Calculated properties

Ag9Cu (P4/m, #83) | GFN1-xTB (tight binding) | elastic constant C44: 29.73 GPa | Poisson's ratio (Hill average): 0.409 | longitudinal speed of sound in a polycrystal: 3.858 km/s | transverse speed of sound in a polycrystal: 1.515 km/s | elastic Debye temperature: 193.4 K